Calculated properties

r2SCAN molecular dynamics gives the recoil ejection of Co from the surface of pristine cobalt (0001) surface (PKA: outermost Co, 9 Co-Co bonds to the surface, recoil energy 7.9 eV at polar angle 25° from the outward normal, random unblocked azimuth, 0.63 nm² cell, 0 K, single MD trajectory) a Co rise (t = 104.24 fs) of 3.54 Å, a Co rise (t = 131.43 fs) of 4.01 Å and a Co rise (t = 169.38 fs) of 4.50 Å.